Calculated properties

formula  space group  system  method  remark  ω_max(Γ) [cm⁻¹]
TiSe2  -  two-dimensional (2D) nanosheet  vdW-DF-cx  without LO-TO splitting  293
ordered AlSe0.5S0.5  -  two-dimensional (2D) nanosheet  DFT-r2SCAN  without LO-TO splitting  478
ZrSiGe2  P3m1  -  DFT-PBE  without LO-TO splitting  379
Zr4Hf3N7  C2/m  -  PET-MAD-S 1.6 (machine-learned potential)  without LO-TO splitting  504